Computed values

HSE06 predicts that InMnSn (P4/nmm) (remark: doubtful) has a near-E_F spin polarization of 5.15 %.

HSE06 gives MgNiPtZn (F-43m) (on the lattice of MgIrPtZn) a near-E_F spin polarization of 5.36 % and a maximum local spin moment of 0.803 μ_B.

PBEsol gives Co1 Sc3 (P63/mmc) (at the lattice parameters of Sc3Sn) a near-E_F spin polarization of -5.27 % and a maximum local spin moment of 0.649 μ_B.

HSE06 predicts that Ca1 Co2 O6 (P-31m) (+0.75% [11-20] uniaxial strain) (remark: doubtful: the run may have ended in a false, metastable or unconverged electronic or spin state) has a near-E_F spin polarization of -100 %.